Computed values

MVS run on Cu3Al5 (C2/m), at 8 GPa finished: density of states within about 0.2 eV of the Fermi energy = 0.291 states/eV per atom
DFT (PBEsol) run on BaAl2Ti2O8 (No. 147) finished: stiffness matrix element C13 = 53.48 GPa, stiffness matrix element C33 = 100.7 GPa, stiffness matrix element C44 = 23.89 GPa, Hill-averaged Poisson ratio = 0.339, longitudinal sound speed in the polycrystalline material = 5.911 km/s, transverse elastic wave velocity in the polycrystal = 2.919 km/s
WC run on Ti2TaMoC3 (P-1), P-1 order with 60% unlike pairs finished: density of states within about 0.4 eV of the Fermi energy = 0.420 states/eV per atom
DFT (PBEsol) run on CdSnZn2Te4 (Aem2) finished: mean atomic volume = 33.2 Å^3/atom
MACE-MPA-0 (machine-learned potential) run on Ba2ZrPbO6 (No. 123) finished: stiffness matrix element C44 = 57.91 GPa, Hill-averaged Poisson ratio = 0.270, longitudinal sound speed in the polycrystalline material = 5.428 km/s, transverse elastic wave velocity in the polycrystal = 3.048 km/s, elastic-constant Debye temperature TD = 401.4 K
r2SCAN meta-GGA run on NbSe2Cl2, free-standing 2D crystal finished: E_vac − E_VBM = 5.51 eV
rVV10 run on ScBiH2ClI3 (No. 156) finished: mean atomic volume = 24.6 Å^3/atom
HSE06 hybrid DFT run on Cu2HfTe3 (No. 44) finished: conduction-band effective mass = 0.63 m₀